{"formula": "tetragonal TiHfCN", "sg": "P4/mmm, #123", "case": "uniaxial strain ∥ [001]: -0.8%", "xc": "r2SCAN", "volume per atom [A^3/atom]": 11.0}
{"formula": "cubic Si3N4", "sg": "Fd-3m, #227", "case": "in the Ge3N4 lattice", "xc": "PBE+D3(BJ)", "calculated VBM–CBM gap [eV]": 2.64, "lab value": "unstrained Si3N4 (amorphous): band gap 5.0 eV (approximate value)"}
{"formula": "tetragonal Ba2SnTiO6", "sg": "P4/mmm, #123", "case": "-3% (110) biaxial strain", "xc": "rigid-ion Morse (force field)", "volume per atom [A^3/atom]": 13.0}
{"formula": "monoclinic FeZn5O6", "sg": "Cm, #8", "xc": "PBE", "mean bond length between the Fe site and its 4 nearest neighbours [Å]": 1.994}